Simulation summary

CaPtP (Pmc21) | PBEsol | formation energy -1.17 eV per atom
Mn2PtNi9 (0001) surface (P-3m1), slab thickness = 12.3 Å | SevenNet-0 (machine-learned potential) | γ_surf 1.39 J/m^2
SrAg4 (Fmmm) | r²SCAN | calculated bandgap 0.00 eV
Rb2CoI4 (P21/m), neutral vacancy on the I sublattice (V_I) (site 1 of 3), 28-site supercell | PBEsol | net magnetic moment of the simulation cell (spin only) 11 μ_B | maximum site-projected spin moment 2.222 μ_B
NbW2 (Fd-3m), substitutional Y on the Nb site (Y_Nb), on 1 of 8 sublattice sites | r²SCAN | cell parameter a 7.525 Å | ⟨d⟩ from the doped site to its 16 NNs 3.176 Å | change in cell volume per atom 1.598 %
Hf2TaMoSi2 (Pmc21), neutral Ta self-interstitial (Ta_i), 24-atom supercell, referenced to the pure elements | PET-OMAD-S (machine-learned potential) | E_f 6.77 eV
Hf2TaC2N (P3m1), neutral vacancy on the Hf sublattice (V_Hf) (next to 3 C and 3 N), 54-atom supercell, referenced to the pure elements | HSE06 (remark: doubtful: it includes the strain energy of another functional's geometry) | E_f 4.68 eV
Pb4S3Se (P21/m), (010) surface, 10.5 Å film | r²SCAN | conduction band minimum below the vacuum level 3.68 eV
Sc4CoCu3 (P4/mmm) | PBEsol | c13 80.56 GPa | c33 149.4 GPa | c44 50.35 GPa | maximum site-projected spin moment 0.524 μ_B | Voigt-Reuss-Hill Poisson ratio ν_VRH 0.312 | isotropic aggregate VP 5.421 km s⁻¹
α′-gallium sesquisulfide (Cc) | HSE06 | calculated largest gap near EF 3.009 eV | calculated gap between the highest occupied and lowest unoccupied levels 3.009 eV [measured: band gap 3.2 eV]
ZrPdAs (P63/mmc), substitutional Ti on the Zr site (Ti_Zr) (site 1 of 2), on 1 of 16 sublattice sites | r2SCAN+D3(BJ)-ATM (remark: doubtful: the moment doesn't fit the electron count, so bands are partly filled on this k-mesh) | calculated gap between the highest occupied and lowest unoccupied levels 0.000 eV
Ge8S3SeTe4 (P1), neutral vacancy on the Te sublattice (V_Te) (site 3 of 4), 32-site supercell | HSE06 | calculated gap between the highest occupied and lowest unoccupied levels 0.064 eV